Calculated properties

Q: What does r2SCAN+rVV10 give for monoclinic (P21/c) HfO2 with Mo on 12.5% of the cation sites and compensating vacancies on 6.25% of the cation sites (stress-free, one quasi-random Hf26Mo4O64 cell)?
A: The CN_eff(Mo) is 4.5, the mean bond length around Mo is 1.853 Å, the CN_eff(Hf) is 6.6, the mean bond length around Hf is 2.117 Å, the CN_eff(O) is 2.9 and the mean bond length around O is 2.067 Å.

Task: estimate the r2SCAN+rVV10 result for Pca2_1 ZrO2:Mo with 12.5% Mo and 6.25% charge-compensating vacancies, both on the cation sublattice (zero stress, one Zr26Mo4O64 special quasirandom structure (SQS)).
Answer: CN_eff(Mo) 4.6, mean bond length around Mo 1.858 Å, CN_eff(Zr) 6.4, mean bond length around Zr 2.130 Å, CN_eff(O) 2.8 and mean bond length around O 2.072 Å

Q: What does r2SCAN+rVV10 give for Mo-substituted ZrO2 in the antipolar orthorhombic Pbca structure with 6.25% dopant and 3.12% compensating vacancies, both on the cation sublattice (zero stress, one Zr29Mo2O64 special quasirandom structure (SQS))?
A: The CN_eff(Mo) is 5.7, the mean bond length around Mo is 1.950 Å, the CN_eff(Zr) is 6.7, the mean bond length around Zr is 2.144 Å, the CN_eff(O) is 3.2 and the mean bond length around O is 2.121 Å.

Task: estimate the r2SCAN+rVV10 result for TiO2 in the rutile structure with Ti partially replaced by Y and Mo (2 and 1, respectively, in 8 formula units) (lowest-energy config. found, stress = 0, s.g. Imm2) (remark: not checked against measurements).
Answer: CN_eff(Mo) 3.9, largest deviation of Mo from its ideal lattice site 0.44 Å, mean bond distance around Y 2.230 Å, minimum first-shell bond length R_min of Y 2.192 Å, CN_eff(Y) 5.9 and largest deviation of Y from its ideal lattice site 0.22 Å

Q: What does r2SCAN+rVV10 give for t-Hf0.5Zr0.5O2 (space group P42/nmc) with 12.5% Mo on the cation sublattice and 6.25% compensating cation vacancies per cation site (zero stress, one Zr14Hf12Mo4O64 special quasirandom structure (SQS)) (remark: the tetragonal cell is distorted, and is tetragonal only on average)?
A: The CN_eff(Mo) is 4.8, the mean bond length around Mo is 1.849 Å, the CN_eff(Hf) is 6.6, the mean bond length around Hf is 2.128 Å, the CN_eff(Zr) is 6.3 and the mean bond length around Zr is 2.134 Å.